tetragonal CeRhAl4Si2 (P4/mmm) / DFT (r2SCAN) / volume 18 Å³ per atom